DFT results

## Ga₄Mn (Im3̄m, No. 229), +3.6% biaxial (001) strain at constant perpendicular cell length
DFT (PBE) results
total magnetic moment per atom: 0.00 μ_B/atom

## HfMnO₆Sr₂ (P4/mmm, No. 123), initial space group P4/mmm
DFT (r2SCAN) results
remark: not the ground state
total magnetic moment per atom: 0.31 μ_B/atom

## Fe3NiB2 (Fmm2), +2.25% shear strain between [001] and [100]
AM05 results
total magnetic moment per atom: 0.99 μ_B/atom

## O₆RuSr₂Zr (I4/m, No. 87), ε_biax = -2.4% in the (100) plane
DFT (PBE) results
total magnetic moment per atom: 0.20 μ_B/atom

## NbMn2Al (Fm-3m), spins ferromagnetic
WC results
total magnetic moment per atom: 0.50 μ_B/atom

## Co₂PdPt (P4mm, No. 99), ε_biax = -2.4% in the (110) plane
r²SCAN+rVV10 results
total magnetic moment per atom: 1.22 μ_B/atom

## MoN₂Ti (P6̄m2, No. 187)
DFT (PBE) results
total magnetic moment per atom: 0.04 μ_B/atom

## modderite (cobalt arsenide), +3% biaxial (001) strain at constant perpendicular cell length
DFT (PBE) results
total magnetic moment per atom: 0.13 μ_B/atom

## AsClFeZn (Cm, No. 8), +2.4% biaxial (001) strain at constant perpendicular cell length
PBE+D3(BJ) results
total magnetic moment per atom: 0.00 μ_B/atom

## Co3InN (Pm-3m), +2% uniaxial strain along [111]
rSCAN results
total magnetic moment per atom: 0.66 μ_B/atom

## Se₄SnV, 2D slab
DFT (r2SCAN) results
total magnetic moment per atom: 0.16 μ_B/atom

## CuFeSeTe (Pmm2), +1.6% biaxial strain in the (001) plane, other dimensions held
DFT-LDA results
total magnetic moment per atom: 0.00 μ_B/atom

## Cl₄MnNi (Cmmm, No. 65), +2.25% shear, axes [001] and [010]
PW91 results
total magnetic moment per atom: 0.50 μ_B/atom

## Mn₃NZn (Pm3̄m, No. 221), ε_biax = -2% in the (001) plane
DFT (PBEsol) results
total magnetic moment per atom: 0.74 μ_B/atom

## manganese telluride (MnTe) (Fm3̄m, No. 225)
DFT (PBEsol) results
remark: not the ground state
total magnetic moment per atom: 2.11 μ_B/atom

## Co₃Pt₂ (C2/m, No. 12)
LDA (VWN) results
total magnetic moment per atom: 1.17 μ_B/atom